Simulation summary

compound, space group, method, remark, E_form [eV per atom], expt.
Sc2RuFe3 intermetallic, P6_3/mmc, DFT (PBE), -, -0.31, -
CsCl-type LiCl, -, DFT (PBE), -, -1.56, LiCl (Fm-3m): formation enthalpy = -2.117 eV/atom (298 K)
pyroxene NaVGe2O6, -, PBE+U, -, -2.26, -
Al4C2Ge, R3m, DFT-LDA, -, 0.13, -
tungsten chromium boride (W3CrB8), P3m1, DFT (r2SCAN), doubtful: it includes the strain energy of another functional's geometry, -0.32, -
rhenium telluride (ReTe2), P-3m1, DFT (r2SCAN), doubtful: it includes the strain energy of another functional's geometry, 0.24, -
lanthanum lead niobium oxide (LaPb2NbO6), P4/mmm, DFT (PBE), doubtful: it includes the strain energy of another functional's geometry, -1.88, -
vanadium iridium tantalum oxide (VIr2TaO8), Cmm2, DFT-LDA, doubtful: it includes the strain energy of another functional's geometry, -2.08, -
lutetium indium nitride (Lu3In2N5), C2/m, SevenNet-l3i5 (machine-learned potential), -, -1.06, -
tantalum niobium nitride (TaNbN), P3m1, MACE-MPA-0 (machine-learned potential), -, -0.86, -
GeSi7, Amm2, DFT-LDA, -, 0.01, -
barium titanium ruthenium oxide (Ba2TiRuO6), Pmm2, DFT (PBE), doubtful: it includes the strain energy of another functional's geometry, -2.41, -
Mg3Pb intermetallic, P6_3/mmc, PET-OMat-S (machine-learned potential), -, -0.04, -
CuAlO2, P3m1, DFT-LDA, -, -1.92, -
gold indium telluride (AuInTe2), R-3m, r2SCAN+SOC, -, -0.18, -
VZn2Al intermetallic, P4/mmm, DFT-LDA, -, -0.19, -